Computed values

Ta4Te5S3 (Pm) by rev-vdW-DF2 => heat of formation -0.7 eV atom⁻¹